## monoclinic HfO$_{2}$ in P2$_{1}$/c, monoclinic, vanadium substituting for Hf, charge +2, spin 1/2, about C1 symmetry, nucleus: Hf with 7 O at 2.02 to 2.21 Å, 2.19 Å from the atom with the most spin
PBEsol on HSE06 geometries results
remark: hardly checked against measurements for such a metal; a lower, rearranged state exists; the isotropic part lacks core polarization
isotropic hyperfine coupling constant of ¹⁷⁷Hf: -12.7 MHz
¹⁷⁷Hf dipolar HFC A$_{dip}$ (A∥ = A$_{iso}$ + 2A_dip): -0.53 MHz